Simulation summary

With HSE06, we obtain for a Br-on-O substitution (Br_O) in Zr3O (space group P6322, hexagonal) (1 in 6) a density of states within about 0.4 eV of the Fermi level of 0.478 states/eV per atom.
With PBEsol, we obtain for a Pb-on-In substitution (Pb_In) (site 1 of 5) in In5AlN4As2 (space group P3m1, trigonal) (1 in 15) a density of states within about 0.4 eV of the Fermi level of 0.189 states/eV per atom.
Calculations on a Sc-on-Ta substitution (Sc_Ta) (site 1 of 2) in Ta3Mo13 (space group Amm2, orthorhombic) (1 in 6) with r2SCAN yield a density of states within about 0.4 eV of the Fermi level of 0.516 states/eV per atom.
Calculations on Hf2Ga2Al (space group P4/mbm, tetragonal) with TM yield a density of states within about 0.4 eV of the Fermi level of 0.444 states/eV per atom.